First-principles data

A free-standing 0.68 nm thick (110) film of MoSi2 in I4/mmm (3 atomic layers, with 5.6 Cl atoms/nm² adsorbed in an ordered layer on the top face, 300 K, current along [1-1-1]) was studied in RPBE on rescaled r2SCAN geometries (remark: not checked against measurements), where its conductance per unit width in the ballistic limit (Fermi energy shifted by -0.2 eV) equals 3.50 G₀/nm, its conductance per unit width in the ballistic limit (Fermi energy shifted by -0.1 eV) equals 4.86 G₀/nm, its conductance per unit width in the ballistic limit (Fermi energy shifted by +0.1 eV) equals 4.21 G₀/nm and its conductance per unit width in the ballistic limit (Fermi energy shifted by +0.2 eV) equals 3.82 G₀/nm.
Within RPBE on rescaled r2SCAN geometries, a free-standing (110) nanofilm (thickness 0.63 nm) of Al1 Ru1 in Pm-3m (3 atomic layers thick, top surface covered by an ordered fluorine overlayer at 7.9 atoms nm⁻², T = 300 K, current ∥ [001]) (remark: not checked against measurements) is found to have a ballistic electrical conductance per unit transverse length of 7.86 G₀/nm, a ballistic conductance normalised to cross-sectional area of 0.951 ×10¹⁵ S/m², a ballistic conductance per unit area relative to bulk of 0.766, a fraction of bulk conductivity at the same constant scattering time of 0.531 and a fraction of the adsorbate-free film's ballistic conductance along the same lattice direction of 0.942.
A free-standing 1.12 nm thick (110) film of Mo in Im-3m (5 atomic layers, 300 K, current along [001]) was studied in RPBE on rescaled r2SCAN geometries (remark: not checked against measurements), where its ballistic electrical conductance per unit transverse length equals 19.8 G₀/nm, its ballistic conductance normalised to cross-sectional area equals 1.37 ×10¹⁵ S/m², its ballistic conductance per unit area relative to bulk equals 1.10 and its fraction of bulk conductivity at the same constant scattering time equals 0.934.
Within PBEsol on rescaled r2SCAN geometries, a free-standing (111) nanofilm (thickness 0.95 nm) of Ag in Fm-3m (thickness 4 ML, temperature 300 K, current direction [1-21]) (remark: not checked against measurements) is found to have a conductance per unit width in the ballistic limit (Fermi energy shifted by -0.2 eV) of 10.6 G₀/nm, a conductance per unit width in the ballistic limit (Fermi energy shifted by -0.1 eV) of 10.8 G₀/nm, a conductance per unit width in the ballistic limit (Fermi energy shifted by +0.1 eV) of 10.8 G₀/nm and a conductance per unit width in the ballistic limit (Fermi energy shifted by +0.2 eV) of 10.8 G₀/nm.
A free-standing 0.49 nm thick (11-20) film of MoP in P-6m2 (3 atomic layers, 300 K, current along [0001]) was studied in PBEsol on rescaled r2SCAN geometries (remark: not checked against measurements), where its ballistic electrical conductance per unit transverse length equals 1.92 G₀/nm, its ballistic conductance normalised to cross-sectional area equals 0.308 ×10¹⁵ S/m², its ballistic conductance per unit area relative to bulk equals 0.407 and its fraction of bulk conductivity at the same constant scattering time equals 0.269.
A free-standing (110) nanofilm (thickness 1.82 nm) of Al1 Ni1 in Pm-3m (thickness 9 ML, temperature 300 K, current direction [001]) was studied in RPBE on rescaled r2SCAN geometries (remark: not checked against measurements), where its ballistic electrical conductance per unit transverse length equals 23.2 G₀/nm, its ballistic conductance normalised to cross-sectional area equals 0.970 ×10¹⁵ S/m², its ballistic conductance per unit area relative to bulk equals 1.00 and its fraction of bulk conductivity at the same constant scattering time equals 0.851.
Within RPBE on rescaled r2SCAN geometries, a free-standing 1.16 nm thick (100) film of Ir in Fm-3m (6 atomic layers, with 6.7 Cl atoms/nm² adsorbed in an ordered layer on the top face, 300 K, current along [001]) (remark: not checked against measurements) is found to have a ballistic electrical conductance per unit transverse length of 18.9 G₀/nm, a ballistic conductance normalised to cross-sectional area of 1.25 ×10¹⁵ S/m², a ballistic conductance per unit area relative to bulk of 0.624, a fraction of bulk conductivity at the same constant scattering time of 0.399 and a fraction of the adsorbate-free film's ballistic conductance along the same lattice direction of 0.732.
Within PBEsol on rescaled r2SCAN geometries, a free-standing (111) nanofilm (thickness 0.66 nm) of Rh in Fm-3m (3 atomic layers thick, top surface covered by an ordered hydrogen overlayer at 8 atoms nm⁻², T = 300 K, current ∥ [10-1]) (remark: not checked against measurements; functionals differ widely on its moments) is found to have a conductance per unit width in the ballistic limit (Fermi energy shifted by -0.2 eV) of 17.0 G₀/nm, a conductance per unit width in the ballistic limit (Fermi energy shifted by -0.1 eV) of 16.4 G₀/nm, a conductance per unit width in the ballistic limit (Fermi energy shifted by +0.1 eV) of 15.8 G₀/nm and a conductance per unit width in the ballistic limit (Fermi energy shifted by +0.2 eV) of 16.0 G₀/nm.
A free-standing (100) nanofilm (thickness 0.54 nm) of Cu in Fm-3m (thickness 3 ML, temperature 300 K, current direction [001]) was studied in PBEsol on rescaled r2SCAN geometries (remark: not checked against measurements), where its conductance per unit width in the ballistic limit (Fermi energy shifted by -0.2 eV) equals 8.31 G₀/nm, its conductance per unit width in the ballistic limit (Fermi energy shifted by -0.1 eV) equals 8.26 G₀/nm, its conductance per unit width in the ballistic limit (Fermi energy shifted by +0.1 eV) equals 8.42 G₀/nm and its conductance per unit width in the ballistic limit (Fermi energy shifted by +0.2 eV) equals 8.49 G₀/nm.
Within r2SCAN on rescaled PBEsol geometries, a free-standing 0.49 nm thick (11-20) film of Co in P63/mmc (4 atomic layers, 300 K, current along [0001]) (remark: not checked against measurements) is found to have a conductance per unit width in the ballistic limit (Fermi energy shifted by -0.2 eV) of 8.29 G₀/nm, a conductance per unit width in the ballistic limit (Fermi energy shifted by -0.1 eV) of 7.37 G₀/nm, a conductance per unit width in the ballistic limit (Fermi energy shifted by +0.1 eV) of 6.68 G₀/nm and a conductance per unit width in the ballistic limit (Fermi energy shifted by +0.2 eV) of 7.56 G₀/nm.
A free-standing (001) nanofilm (thickness 0.32 nm) of Rh1 Si1 in Pnma (4 atomic planes, Si termination top and bottom, bulk-truncated d_12(Si–Rh) = 0.93 Å, 300 K, I ∥ [100]) was studied in RPBE on rescaled r2SCAN geometries (remark: not checked against measurements; the relaxation wasn't fully converged; functionals differ widely on its moments), where its ballistic electrical conductance per unit transverse length equals 3.68 G₀/nm, its ballistic conductance normalised to cross-sectional area equals 0.884 ×10¹⁵ S/m², its ballistic conductance per unit area relative to bulk equals 7.64, its fraction of bulk conductivity at the same constant scattering time equals 12.9 and its majority-spin fraction of the ballistic conductance equals 57 %.
Within PBEsol on rescaled r2SCAN geometries, a free-standing (0001) nanofilm (thickness 0.84 nm) of Si2 V1 in P6222 (thickness 4 ML, temperature 300 K, current direction [10-10]) (remark: not checked against measurements) is found to have a conductance per unit width in the ballistic limit (Fermi energy shifted by -0.2 eV) of 4.84 G₀/nm, a conductance per unit width in the ballistic limit (Fermi energy shifted by -0.1 eV) of 4.94 G₀/nm, a conductance per unit width in the ballistic limit (Fermi energy shifted by +0.1 eV) of 4.91 G₀/nm and a conductance per unit width in the ballistic limit (Fermi energy shifted by +0.2 eV) of 4.48 G₀/nm.
Within RPBE on rescaled r2SCAN geometries, a free-standing (111) nanofilm (thickness 1.86 nm) of Ni1 Si2 in Fm-3m (18 atomic planes, Si termination top and bottom, bulk-truncated d_12(Si–Ni) = 0.78 Å, 300 K, I ∥ [10-1]) (remark: not checked against measurements) is found to have a conductance per unit width in the ballistic limit (Fermi energy shifted by -0.2 eV) of 10.8 G₀/nm, a conductance per unit width in the ballistic limit (Fermi energy shifted by -0.1 eV) of 11.9 G₀/nm, a conductance per unit width in the ballistic limit (Fermi energy shifted by +0.1 eV) of 13.3 G₀/nm and a conductance per unit width in the ballistic limit (Fermi energy shifted by +0.2 eV) of 13.4 G₀/nm.
Within r2SCAN on rescaled PBEsol geometries, a free-standing 0.39 nm thick (100) film of Pt in Fm-3m (2 atomic layers, 300 K, current along [011]) (remark: not checked against measurements) is found to have a ballistic electrical conductance per unit transverse length of 8.63 G₀/nm, a ballistic conductance normalised to cross-sectional area of 1.70 ×10¹⁵ S/m², a ballistic conductance per unit area relative to bulk of 0.834 and a fraction of bulk conductivity at the same constant scattering time of 0.617.
Within PBEsol on rescaled r2SCAN geometries, a free-standing (100) nanofilm (thickness 0.61 nm) of Al3 Sc1 in Pm-3m (3 atomic layers, Al-terminated on both sides, ordered O adlayer of 6 atoms/nm² on the top surface, T = 300 K, transport along [010]) (remark: not checked against measurements) is found to have a ballistic electrical conductance per unit transverse length of 4.60 G₀/nm, a ballistic conductance normalised to cross-sectional area of 0.583 ×10¹⁵ S/m², a ballistic conductance per unit area relative to bulk of 0.998, a fraction of bulk conductivity at the same constant scattering time of 0.733 and a fraction of the adsorbate-free film's ballistic conductance along the same lattice direction of 0.811.
A free-standing (0001) nanofilm (thickness 0.55 nm) of Pd2 Si1 in P-62m (atomic layers: 3, termination: Pd/Si on both faces, cut 1.75 Å above the next Pd/Si layer, temperature: 300 K, transport direction: [11-20]) was studied in RPBE on rescaled r2SCAN geometries (remark: not checked against measurements), where its ballistic electrical conductance per unit transverse length equals 5.11 G₀/nm, its ballistic conductance normalised to cross-sectional area equals 0.717 ×10¹⁵ S/m², its ballistic conductance per unit area relative to bulk equals 2.00 and its fraction of bulk conductivity at the same constant scattering time equals 1.26.
A free-standing 1.09 nm thick (010) film of TiSi in Pnma (6 atomic layers, 300 K, current along [001]) was studied in r²SCAN (remark: not checked against measurements), where its conductance per unit width in the ballistic limit (Fermi energy shifted by -0.2 eV) equals 4.27 G₀/nm, its conductance per unit width in the ballistic limit (Fermi energy shifted by -0.1 eV) equals 3.24 G₀/nm, its conductance per unit width in the ballistic limit (Fermi energy shifted by +0.1 eV) equals 4.92 G₀/nm and its conductance per unit width in the ballistic limit (Fermi energy shifted by +0.2 eV) equals 4.96 G₀/nm.
Within r²SCAN, a free-standing (100) nanofilm (thickness 0.71 nm) of Co1 Si2 in Fm-3m (thickness 5 atomic layers, two Si-terminated surfaces, T = 300 K, I ∥ [001]) (remark: not checked against measurements) is found to have a ballistic electrical conductance per unit transverse length of 8.04 G₀/nm, a ballistic conductance normalised to cross-sectional area of 0.879 ×10¹⁵ S/m², a ballistic conductance per unit area relative to bulk of 1.11 and a fraction of bulk conductivity at the same constant scattering time of 0.876.
Within RPBE on rescaled PBEsol geometries, a free-standing (111) nanofilm (thickness 0.41 nm) of Al1 Co1 in Pm-3m (thickness 5 atomic layers, two Al-terminated surfaces, T = 300 K, I ∥ [10-1]) (remark: not checked against measurements) is found to have a conductance per unit width in the ballistic limit (Fermi energy shifted by -0.2 eV) of 4.97 G₀/nm, a conductance per unit width in the ballistic limit (Fermi energy shifted by -0.1 eV) of 5.33 G₀/nm, a conductance per unit width in the ballistic limit (Fermi energy shifted by +0.1 eV) of 3.13 G₀/nm and a conductance per unit width in the ballistic limit (Fermi energy shifted by +0.2 eV) of 3.59 G₀/nm.
A free-standing (001) nanofilm (thickness 1.71 nm) of P1 Ta1 in I41md (asymmetric slab of 12 atomic layers, Ta-terminated top surface, T = 300 K, transport along the lower-conductivity in-plane <100> direction) was studied in r²SCAN (remark: not checked against measurements; magnetic here, unlike the bulk, perhaps spuriously; functionals differ widely on its moments), where its conductance per unit width in the ballistic limit (Fermi energy shifted by -0.2 eV) equals 8.67 G₀/nm, its conductance per unit width in the ballistic limit (Fermi energy shifted by -0.1 eV) equals 7.61 G₀/nm, its conductance per unit width in the ballistic limit (Fermi energy shifted by +0.1 eV) equals 4.91 G₀/nm and its conductance per unit width in the ballistic limit (Fermi energy shifted by +0.2 eV) equals 3.93 G₀/nm.
A free-standing (100) nanofilm (thickness 0.73 nm) of Ru1 Si1 in Pm-3m (thickness 5 atomic layers, two Si-terminated surfaces, T = 300 K, I ∥ [010]) was studied in r²SCAN (remark: not checked against measurements; magnetic here, unlike the bulk, perhaps spuriously), where its conductance per unit width in the ballistic limit (Fermi energy shifted by -0.2 eV) equals 5.30 G₀/nm, its conductance per unit width in the ballistic limit (Fermi energy shifted by -0.1 eV) equals 5.61 G₀/nm, its conductance per unit width in the ballistic limit (Fermi energy shifted by +0.1 eV) equals 5.93 G₀/nm and its conductance per unit width in the ballistic limit (Fermi energy shifted by +0.2 eV) equals 6.31 G₀/nm.
Within PBEsol on rescaled r2SCAN geometries, a free-standing (111) nanofilm (thickness 1.83 nm) of N1 Ti1 in Fm-3m (thickness 15 atomic layers, two Ti-terminated surfaces, T = 300 K, I ∥ [10-1]) (remark: not checked against measurements) is found to have a ballistic electrical conductance per unit transverse length of 15.1 G₀/nm, a ballistic conductance normalised to cross-sectional area of 0.641 ×10¹⁵ S/m², a ballistic conductance per unit area relative to bulk of 0.505, a fraction of bulk conductivity at the same constant scattering time of 0.265 and a majority-spin fraction of the ballistic conductance of 42 %.
A free-standing 0.43 nm thick (100) film of Mo3Si in Pm-3n (3 atomic layers, both faces Mo/Si-terminated, 300 K, current along the less conductive in-plane <100> axis) was studied in RPBE on rescaled r2SCAN geometries (remark: not checked against measurements), where its ballistic electrical conductance per unit transverse length equals 5.18 G₀/nm, its ballistic conductance normalised to cross-sectional area equals 0.931 ×10¹⁵ S/m², its ballistic conductance per unit area relative to bulk equals 1.16, its fraction of bulk conductivity at the same constant scattering time equals 0.923 and its majority-spin fraction of the ballistic conductance equals 44 %.
Within r²SCAN, a free-standing (101) nanofilm (thickness 0.44 nm) of Al3 Ti1 in I4/mmm (D022 structure, 5 atomic layers, both faces Al-terminated and cut 0.87 Å above the next Al layer, 300 K, current along [1-1-1]) (remark: not checked against measurements; magnetic here, unlike the bulk, perhaps spuriously; functionals differ widely on its moments) is found to have a conductance per unit width in the ballistic limit (Fermi energy shifted by -0.2 eV) of 2.64 G₀/nm, a conductance per unit width in the ballistic limit (Fermi energy shifted by -0.1 eV) of 2.72 G₀/nm, a conductance per unit width in the ballistic limit (Fermi energy shifted by +0.1 eV) of 2.71 G₀/nm and a conductance per unit width in the ballistic limit (Fermi energy shifted by +0.2 eV) of 3.67 G₀/nm.